Task: estimate the DFT-r2SCAN result for Li3Cl2At (Imm2, No. 44) (biaxially strained by +1.2% in the (001) plane).
Answer: longest Li bond length in the first coordination shell 2.422 Å and out-of-plane strain ε⊥ for the (001) orientation -2.079 %

Task: estimate the DFT-r2SCAN result for Li3ClI2 (Imm2, No. 44).
Answer: longest Li bond length in the first coordination shell 2.464 Å

Task: estimate the DFT-r2SCAN result for Ta2Li (P2_1/m, No. 11) (at 15 GPa).
Answer: longest Li bond length in the first coordination shell 3.397 Å and volume change -14.47 %

Task: estimate the DFT-r2SCAN result for Li4CuNBrCl (Imm2, No. 44) (biaxially strained by -1% in the (010) plane).
Answer: longest Li bond length in the first coordination shell 1.991 Å and out-of-plane strain ε⊥ for the (010) orientation 0.657 %

Q: What does DFT-r2SCAN give for Li2AlGaI8 (C2, No. 5) (-1.5% uniaxial strain parallel to [001])?
A: The longest Li bond length in the first coordination shell is 2.789 Å and the mean transverse normal strain is 0.367 %.

Task: estimate the DFT-HSE06 result for Li3RhO4 (Cmmm, No. 65) (biaxially strained by -1% in the (010) plane).
Answer: longest Li bond length in the first coordination shell 2.158 Å and out-of-plane strain ε⊥ for the (010) orientation 0.908 %

Q: What does DFT-r2SCAN give for Li2Ga2Se3Te (C2, No. 5) (biaxially strained by +1% in the (010) plane)?
A: The longest Li bond length in the first coordination shell is 2.755 Å and the out-of-plane strain ε⊥ for the (010) orientation is -1.059 %.

Q: What does DFT-r2SCAN give for CaAuLi (Imm2, No. 44)?
A: The longest Li bond length in the first coordination shell is 3.336 Å.

Task: estimate the DFT-r2SCAN result for LiC2HO2 (P-1, No. 2) (+1.5% uniaxial strain parallel to [100]).
Answer: longest Li bond length in the first coordination shell 1.992 Å and mean transverse normal strain -0.314 %